Compound & Symmetry & Case & Functional & Remark & Result \\
\hline
(110) face of bare tantalum & - & ordered monolayer of the phosphonic acid C12H11O3P (R-PO(OH)2 → RPO3H* + ½ H2, R = biphenyl-4-yl) & BEEF-vdW on rev-vdW-DF2 geometries & this kind of calculation missed its lab check; at one density or more, a proton has passed between the heads, so the equation gives their average form & most favourable monolayer density in terms of energy per molecule (of 3.72, 4.35 and 5.21) 3.72 molecules/nm² \\
ordered ZnSe0.25S0.75 & P-43m & sulfur-site carbon, alloy with ordered site occupancies & DD-RSH-CAM & - & (−1/−2) thermodynamic transition level above the valence band edge 2.39 eV; (−1/−2) thermodynamic transition level below the conduction band edge 1.32 eV \\
hexagonal La2O3 with a bare (0001) surface & - & Cl atom (bonded to Mo, and to La of the surface) of intact adsorbed MoO2Cl2, areal coverage of 0.83 per square nanometer & HSE06 ΔSCF on r2SCAN+rVV10 geometries & not checked against measurements; a little less sure, as it converged slowly & Cl 2p3/2 binding energy shift relative to Cl bonded to Mo in gas-phase MoO2Cl2 -3.29 eV \\
Ga-Zn-O in the amorphous phase (Ga:Zn at. ratio 1:1) & - & O atom (neighbours Ga at 1.84 Å (which has 3 O), Ga at 1.90 Å (4 O), Zn at 1.96 Å (4 O); 2.84 Å from the defect) at an O vacancy holding one H (charge +1; as H on metal; the missing O was bonded to 1 Ga and 3 Zn; nearest metals Ga at 1.9 Å, Zn at 2.1 Å, Zn at 2.7 Å, Ga at 2.8 Å and Zn at 3.1 Å) & r2SCAN & such values missed their lab check; a learned potential made the glass & C_Q (e²qQ/h) of ¹⁷O 5.78 MHz; electric field gradient asymmetry parameter 0.54 \\
In-Zn-O in the amorphous phase (In:Zn at. ratio 1:2) & - & O atom (of a hydroxyl; neighbours In at 2.15 Å (which has 6 O), In at 2.16 Å (5 O); H at 1.005 Å; 1.01 Å from the defect) at interstitial H (charge +1; as a hydroxyl; nearest metals Zn at 2.2 Å, In at 2.5 Å, In at 2.7 Å, Zn at 2.8 Å and Zn at 2.9 Å) & r2SCAN with half a core hole & such values missed their lab check; a learned potential made the glass & O K-edge NEXAFS onset shift referenced to the same atom without the defect 1.74 eV; O K-edge XAS spectral centroid relative to that of the same atom in the absence of the defect 1.31 eV \\
hydroxylated monoclinic HfO2(-111), with 2.3 terminal OH and 2.3 bridging OH per nm² & - & band of the antisymmetric C-F stretch of CF bonded to C and two F (the lower in wavenumber of 2 such; one mode per cell) at the reacting site after the step OH* + CF3COOH → O2CCF3* + H2O, 1.3 nm² cell & PBEsol & such values missed their lab check in r2SCAN+rVV10; the product may have lower forms & band position (harmonic approximation) 1111 cm^-1 \\
zircon (ZrSiO4) & - & complex of oxygen-site fluorine and silicon-site phosphorus, charge +1, spin 1/2, about Cs symmetry, nucleus: Zr with 7 O at 2.11 to 2.27 Å and 1 F at 2.23 Å, 3.53 Å from the atom with the most spin & HSE06 & this charge is never the stable one; the isotropic part lacks core polarization & Zr-91 spin-dipolar hyperfine constant A_dip (A∥ = A_iso + 2A_dip) -1.94 MHz \\
bare GaN(10-10) & - & etch step F2(g) → 2 F (each on 1 Ga) (F2 breaking its F-F bond), 0.99 nm² cell & r2SCAN+rVV10 & - & change in zero-point energy from the separated reactants to the product 0.03 eV \\
Nb(110) slab, initially bare, with S surface coverage of 4.3 atoms per square nanometre & - & removal of one surface atom as Nb(g), lateral cell area of 0.92 nm² & rev-vdW-DF2//r2SCAN+rVV10 & not checked against measurements; an upper bound & removal energy of the most easily removed site found, with surface species providing any ligands 8.53 eV \\
CdTe & F-43m & shear plane (111), shear direction [-1-12], remaining stresses zero & r2SCAN & - & strain along the plane normal under 21% shear 0.8 %; strain along the plane normal under 24.5% shear 1.2 % \\
H2F3⁻ pathway for Si–N cleavage of the SiO_xN_y model cluster Si(OSiH3)2(NH2)-NHSiH3 in water & - & 3 added explicit waters, c(etchant) = 1 mol/L, along the associative path & LC-ωPBE-D3(BJ)/SMD//B3LYP-D4 & this method missed its lab check; in ωB97M-V/SMD it lies below a neighboring minimum, so is no barrier from that side & ΔG(separated reactants → TS2) at 25 °C (H transfer) -15.9 kJ mol⁻¹ \\
MgO & Fm-3m & Li on Mg's site next to Na on Mg's site, charge 0, spin 1, about C2v symmetry & HSE06 & HSE06, which gave the structure, may spread the hole too far & total spin population on the Li atoms 0.00 electrons; total spin population on the Mg atoms -0.04 electrons; total spin population on the Na atoms 0.00 electrons; total spin population on the O atoms 2.03 electrons \\
the reaction CH3* → CH2* + H* on Ni/Si-terminated NiSi(111) precovered with 5.2 CH3 per nm² & - & 1.16 nm² cell & optB88-vdW//rev-vdW-DF2 & the same calculation in rev-vdW-DF2 missed its lab check on clean surfaces' barriers & reaction barrier measured from the adsorbed reactant 0.83 eV; coverage-induced shift of the transition-state energy from its clean-surface value, both relative to the gas phase 0.47 eV \\
amorphous In-Ga-Zn-O (In:Ga:Zn = 2:3:1) & - & Ga atom (bonded to 4 O; 3.96 Å from the defect) at interstitial H (charge -1; as a hydroxyl; nearest metals Ga at 2.4 Å, Ga at 2.5 Å, In at 2.6 Å, Ga at 2.7 Å and In at 2.9 Å) & r2SCAN & not checked against measurements; a learned potential made the glass; it may ionize in a larger cell; metals trap two of the electrons, and in HSE06 such forms are almost never as stable as charge +1; without the cell's charged background, about 0.2 eV higher per unit of positive charge; with the core hole its sign may differ & Ga 1s BE shift (initial state only) vs. mean Ga BE of the defect-free film -0.11 eV; Ga 1s binding energy shift without final-state effects, relative to the same atom in the absence of the defect -0.05 eV \\
chd adsorbed on Ir(111) precovered with 1.9 (Cp) per nm² & - & 1.61 nm² cell, chd: 1,3-cyclohexadiene & optB88-vdW//rev-vdW-DF2 & the same calculation in rev-vdW-DF2 missed its lab check on clean surfaces; the layer has a lower arrangement that the search missed & binding energy to the surface (negative if bound) -2.06 eV \\
niobium cluster containing 4 atoms, supported on silver(111) & - & lowest-energy flat-lying configuration & r2SCAN+rVV10 & - & r_min(Nb-Nb) within the cluster 2.37 Å; shortest interatomic distance to Ag in the surface 2.76 Å; cluster net charge from Bader analysis 1.27 e; cluster-projected net spin moment, Hirshfeld scheme 0.8 Bohr magnetons; adhesion energy of the cluster to the support, without cluster relaxation energy (positive = attractive) 7.05 eV \\
amorphous In-Ga-Zn-O (In:Ga:Zn = 1:3:2) & - & O atom (of a hydroxyl; neighbours Zn at 1.95 Å (which has 5 O), In at 2.10 Å (6 O); H at 0.983 Å; 0.98 Å from the defect) at interstitial H (charge +1; as a hydroxyl; nearest metals Zn at 2.3 Å, In at 2.6 Å, Ga at 2.8 Å, Zn at 2.9 Å and Ga at 2.9 Å), broadening of 1 eV, energy axis shifted so the ZnO peak matches experiment & r2SCAN with a full core hole & such values missed their lab check; a learned potential made the glass; includes a lasting rearrangement of the glass & O K-edge XANES onset energy at σ = 0.25 Mb 533.46 eV; E_centroid (O K-edge XAS, 528–548 eV) 539.39 eV; X-ray energy at which the O K-edge absorption has its only peak 538.8 eV \\
In-Ga-O in the amorphous phase (In:Ga at. ratio 1:5) & - & O atom (bonded to 1 In and 2 Ga; 2.38 Å from the defect) at interstitial H (charge -1; as H on metal; nearest metals Ga at 1.5 Å, In at 2.5 Å, Ga at 2.8 Å, Ga at 2.9 Å and Ga at 3.2 Å) & r2SCAN & such values missed their lab check; a learned potential made the glass; usually not the lowest form at this charge & C_Q (e²qQ/h) of ¹⁷O -5.05 MHz; electric field gradient asymmetry parameter 0.88 \\
4H-SiC & P6_3mc & complex of carbon-site oxygen and antisite silicon on the carbon sublattice, 4H polytype, charge +1, spin 1/2, on the hexagonal site of C and the quasi-cubic site of C, about Cs symmetry, nucleus: O with 3 Si at 1.78 to 1.81 Å, part of the defect, 2.7 Å from the atom with the most spin & PBEsol on HSE06 geometries & this charge is never the stable one & isotropic part of the ¹⁷O hyperfine tensor -143 MHz; anisotropic ¹⁷O hyperfine coupling constant b (A∥ = a + 2b) -7.64 MHz; ¹⁷O nuclear quadrupole coupling e²Qq/h 5.94 MHz; Voronoi spin population of the atom 0.096 electrons \\
stibnite Sb2S3 & Pnma & interstitial Cu & HSE06 & - & d_min(Cu–S), q = +3 2.26 Å; d_min(Cu–S), q = +1 2.25 Å; d_min(Cu–S), q = -1 2.20 Å; d_min(Cu–S), q = -3 2.25 Å \\
gas-phase reaction Rh(Me-amd)(CO)2 → Rh(Me-amd)(CO) + CO & - & Me-amd: N,N'-dimethylacetamidinato & a collision-limit estimate on r2SCAN-D4//PBE0-D3(BJ) & not checked against measurements & upper limit of log10 k∞ (k∞ in s⁻¹) at 400 °C -0.4 \\
(111) face of bare rhodium & - & ordered monolayer of the alkyne C12H5F17 (R-C≡CH → RCC* + ½ H2, R = 1H,1H,2H,2H-perfluorodecyl), grafting density 2.68 molecules/nm², 1 per simulation cell & rev-vdW-DF2 & this kind of calculation missed its lab check; such tilts were far too large & angle between the chain axis and the surface normal 49 deg \\
In-Zn-O in the amorphous phase (In:Zn at. ratio 1:5) & - & O atom (bonded to 2 In and 2 Zn; 2.42 Å from the defect) at an O vacancy (charge +2; the missing O was bonded to 2 In and 2 Zn; nearest metals In at 2.2 Å, Zn at 2.2 Å, In at 2.4 Å, Zn at 2.5 Å and Zn at 3.2 Å) & r2SCAN & such values missed their lab check; a learned potential made the glass; the structure isn't a minimum in HSE06 & C_Q (e²qQ/h) of ¹⁷O 3.14 MHz; electric field gradient asymmetry parameter 0.27 \\
fluorinated (111) surface of cubic bixbyite In2O3, 3.4 F atoms/nm² & - & ligand transfer F* + Al(CH3)3 → CH3* + AlF(CH3)2, which hands CH3 to a top In atom (originally bonded to 3 O and 3 F; already with 1 CH3 in place of as many F), lateral cell area of 1.78 nm² & HSE06-D3(BJ)//r2SCAN+rVV10 & r2SCAN+rVV10 missed its lab check on barriers; a higher saddle may lie on the way; other bonds change too; the barrier may be largely the molecule's release from another site; the reagent may bind far more strongly at the surface's O & energy barrier from the adsorbed state 1.31 eV; overall activation energy with desorption included, taken as the largest climb from any state to a later one 2.59 eV \\
SiI2OCH3* dissociation into CH3O* + SiI2* on the silicon-terminated (210) surface of HfSi (b < c < a setting) & - & - & harmonic transition-state theory on optB88-vdW//rev-vdW-DF2 & the same calculation in rev-vdW-DF2 missed its lab check on barriers & lg(k_fwd/s⁻¹) at 200 °C 6.7; lg(k_fwd/s⁻¹) at 300 °C 7.8; lg(k_fwd/s⁻¹) at 400 °C 8.6; log10 of the reverse reaction rate per site in s⁻¹ at unit coverages and 300 °C 5.4 \\
WO2Cl + SiCl4 abstraction channel of the gas-phase WO2Cl2 + SiCl3 reaction & - & - & r2SCAN-D4//ωB97X-D3(BJ) & the same calculation in ωB97M-V missed its lab check on activation energies; strong spin-orbit coupling is left out & enthalpic barrier at 298 K from infinitely separated reactants along the doublet reaction path 17.1 kJ mol⁻¹ \\
InGaZnO4 (R3m) with [Pb_Zn] = 7.7×10²⁰ cm⁻³ (6.25% of all Zn sites) & - & Ga/Zn layer-ordered crystal, periodic neutral dopants on Cs sites, pristine r2SCAN cell, no SOC & TASK on r2SCAN geometries & not checked against measurements & calculated intrinsic band gap of the host material 2.672 eV; calculated bandgap from the top of the filled bands to the bottom of the empty bands in the doped cell, on the sampled k-mesh 1.626 eV \\
pristine TiN(100) & - & surface Ti atom (bonded to 5 N, and to F of the adsorbate; 0.1 Å below the adsorbate-free surface's top heavy atom; one of 4 alike) beside the adsorbed product of the step WF5* → WF4* + F* (earlier: WF6 dissociates at its bond to F), areal coverage of 0.86 per square nanometer & r2SCAN ΔSCF on r2SCAN+rVV10 geometries & its lab check passed, but had no case like this; its calibration, in a metal, may not carry over; the product may have lower forms & binding energy of the Ti 2p3/2 photoemission line (zero at the Fermi level, calibrated using one measured line) 454.46 eV \\
amorphous Ga-Zn oxide (Ga:Zn = 1:2) & - & Ga atom (bonded to 4 O; 3.30 Å from the defect) at interstitial H (charge -1; as a hydroxyl; nearest metals Zn at 2.4 Å, Zn at 2.4 Å, Zn at 2.7 Å, Zn at 2.9 Å and Ga at 3.3 Å) & HSE06 on r2SCAN geometries & such values missed their lab check; a learned potential made the glass; metals trap two of the electrons, and in HSE06 such forms are almost never as stable as charge +1; includes a lasting rearrangement of the glass; the sign means little, as η is near 1 & ⁷¹Ga C_Q -6.7 MHz \\
amorphous InGaZnO4 with 6.9 OH groups/nm² & - & Zn atom (bonded to 2 C, and to O of the surface) of intact adsorbed ZnEt2, areal coverage of 0.43 per square nanometer & r2SCAN ΔSCF on r2SCAN+rVV10 geometries & its lab check passed, but had no case like this; one small patch, and a learned potential made the glass; the surface is metastable, as it has a lower form & XPS chemical shift of Zn 2p3/2 from the substrate component 0.59 eV; initial-state component of the Zn 2p3/2 binding energy shift with respect to the substrate line 0.75 eV; final-state component of the Zn 2p3/2 CLS (referenced to the substrate line) -0.16 eV \\
(0001) face of bare ruthenium & - & ordered monolayer of the phosphonic acid C18H39O3P (R-PO(OH)2 → RPO3H* + ½ H2, R = octadecyl), grafting density 3.97 molecules/nm², 1 per simulation cell & BEEF-vdW on rev-vdW-DF2 geometries & this kind of calculation missed its lab check; such changes were mostly too negative & work function shift relative to the uncoated surface -2.35 eV \\
rhombohedral YOF & - & yttrium-site carbon & r2SCAN with HSE06 band edges & the carriers may be the host's own; a charge may not be stable; this method missed its lab check & minimum stable charge state -5 e \\